DFT results

Formula  Symmetry  System  Functional  Result
tetragonal RuNiAgAl<sub>2</sub>  I4mm, No. 107  +0.75% biaxial strain in the (001) plane  r2SCAN meta-GGA  lattice constant a 3.007 Å; c lattice constant 15.13 Å; density 7.807 g cm⁻³; average nearest-neighbor distance 2.549 Å; minimum first-shell coordination distance d<sub>min</sub> of Ru 2.519 Å; d<sub>max</sub> from Ru to its first coordination shell 3.091 Å
Zn2Hf2BiSb  Imma  -  HISS  average DOS within approximately ±0.4 eV of the Fermi level 0.310 states/eV per atom; alloy formation enthalpy from the P4/nmm parent compounds ZnHfBi and ZnHfSb 5.601 meV/atom
Nb3N2  R-3c  -  HSE06 hybrid DFT  average DOS within approximately ±0.2 eV of the Fermi level 0.391 states/eV per atom
rhombohedral In<sub>3</sub>GaAs<sub>3</sub>Sb  R3m, No. 160  -  DFT (PBEsol)  cell volume per atom 28 Å³ per atom
TiSiC2  P3m1  at 3 GPa  HSE06 hybrid DFT  lattice constant a 3.219 Å; c lattice constant 5.059 Å; density 3.657 g cm⁻³; average nearest-neighbor distance 1.903 Å; minimum first-shell coordination distance d<sub>min</sub> of C 1.867 Å; d<sub>max</sub> from C to its first coordination shell 2.090 Å
tetragonal SrNb<sub>2</sub>Pt<sub>2</sub>  I4/mmm, No. 139  -  PBEsol+DMFT  largest paramagnetic-state d-shell local moment at long times 0.308 Bohr magnetons; largest equal-time local magnetic moment of any d shell 1.817 Bohr magnetons; quasiparticle mass renormalization 1.176
cubic Rh<sub>2</sub>CuPb  Fm-3m, No. 225  -  r2SCAN meta-GGA  average DOS within approximately ±0.2 eV of the Fermi level 0.387 states/eV per atom; Fermi velocity averaged over the Fermi surface 5.292 10⁵ m/s
tetragonal NiAu<sub>4</sub>Cu  P4/mmm, No. 123  -  SevenNet-l3i5 (machine-learned potential)  formation energy 0.1 eV per atom